With HISS, we obtain for AuF2 [Cmce] (+2% uniaxial strain along [001]) an average DOS within approximately ±0.2 eV of the Fermi level of 0.312 states/eV per atom.
With PET-OMAD-S (machine-learned potential), we obtain for B2CS [#122] a c44 of 244.8 GPa, a Voigt-Reuss-Hill Poisson ratio ν_VRH of 0.122, a polycrystalline P-wave velocity of 12.66 km/s, a vt (polycrystal) of 8.312 km/s and an elastic Debye temperature θD of 1318 K.
Calculations on the silver cadmium aluminum sulfide AgCd2AlS4 [#121] with DD-RSH-CAM yield a computed band gap of 3.07 eV.
Calculations on half-Heusler HfPdSn [F-43m] (-1.2% biaxial strain in the (111) plane) with DFT-PBEsol yield a strain energy per atom of 5.114 meV per atom and an average in-plane stress (tensile positive) of -3.203 GPa.